Simulation summary

hybrid DFT (HSE06) run on wurtzite FLi (P63mc, No. 186) finished: calculated energy gap = 10.02 eV; vs expt.: FLi (Fm-3m): band gap 13.7 eV (single crystal, direct)
r2SCAN+rVV10 run on ordered In0.25Ga0.75As(210) slab (P-43m, No. 215) finished: surface energy σ = 0.97 J/m²
r2SCAN+U run on CCoO6W (Pc, No. 7) finished: density = 5.30 g/cc, energy relative to the most stable decomposition products = 53 meV atom⁻¹
DFT (r2SCAN) run on Ca3O2 (Cmcm, No. 63) finished: formation enthalpy = -2.53 eV atom⁻¹